Simulation summary

* SrScAlO4 in No. 62: r²SCAN magnetic moment 0.00 μB per atom
* BaCl in No. 225: GGA-PBE cell volume per atom 32.5 Å^3/atom
* CdP2 in No. 33: r2SCAN+rVV10 ρ 4.18 g/cc, formation energy with respect to competing phases -28 meV/atom, cohesive energy E_c 2.98 eV/atom [measured: density = 4.19 g/cm³ (α, single crystal, directly measured density)]
* Hg2Au4SeS3 in No. 4: r2SCAN+rVV10 ρ 9.91 g/cc, formation energy with respect to competing phases 16 meV/atom
* CrSiO3(OH) in No. 6: r2SCAN+U cell volume per atom 7.8 Å^3/atom
* Cs2PdAs2 in Cmcm: r2SCAN+rVV10 cell volume per atom 33.8 Å^3/atom
* Sr3Sc2O5I2 in I4/mmm: r2SCAN+rVV10 modulus of rigidity 31 GPa, Young's modulus 77 GPa
* Zr2TiZn in No. 225: GGA-PBE magnetic moment 0.00 μB per atom
* HgBrF in No. 62: HSEsol cell volume per atom 24.8 Å^3/atom
* TlNbOBr4 in No. 75: r²SCAN formation enthalpy -1.40 eV/atom
* Li2Mg5Ni3O10 in P-1: HSE cell volume per atom 8.9 Å^3/atom
* CsVF4 in No. 123: a test of r2SCAN+U's magnetic order (no splitting calculated) HSE06 mean altermagnetic band splitting 0.000 eV